Computed values

| Compound | Symmetry | Theory | Result |
|---|---|---|---|
| La2NiGaSi2 | Imm2 | r2SCAN meta-GGA | reflectivity at 450 nm 45 %; reflectivity at 550 nm 47 %; reflectivity at 633 nm 45 %; reflectivity at 650 nm 46 % |
| HfZrMnSi₂ | C2/m | r2SCAN meta-GGA | second-order elastic constant C11 236 GPa; second-order elastic constant C12 87.8 GPa; second-order elastic constant C13 75.4 GPa; second-order elastic constant C22 209 GPa; second-order elastic constant C23 90.6 GPa; second-order elastic constant C33 293 GPa |